Computed values

Q: What does r2SCAN + transition-state theory with a kT/h prefactor give for an As dangling bond with one As, one Ga and one In back-bond near the Al2O3/As-terminated In0.5Ga0.5As(001) interface (1.4 Å into the In0.5Ga0.5As from interface 2, the lower As-terminated (001) face of In0.5Ga0.5As against Al2O3, total charge 0, reaction: As-H → H in one of that atom's back bonds) (remark: one path at one site in one model; the bonds that change differ from those named; the reactants have a lower arrangement; not checked against measurements)?
A: The base-10 logarithm of the zero-point-corrected forward rate in s⁻¹ at 125 °C is 6.9 and the base-10 logarithm of the zero-point-corrected forward rate in s⁻¹ at 400 °C is 9.6.